low-density a-InGaZnO₄ (ρ = 4.75 g/cm³), O vacancy (charge +1; the missing O was bonded to 1 In and 2 Ga; nearest metals In at 1.7 Å, Ga at 1.8 Å, Ga at 2.3 Å, Ga at 3.2 Å and Ga at 3.6 Å) | HSE06 on r²SCAN geometries (remark: not checked against measurements; a learned potential made the glass; this form is never the stable one in HSE06) | standard deviation of the full EPR spectrum due to In, Ga and H hyperfine splittings 195.2 mT | overall ESR hyperfine broadening from In, Ga and H nuclei (standard deviation σ, single dominant nucleus excluded) 56.4 mT | unpaired-spin participation ratio relative to the cell size (about 170 atoms) 0.046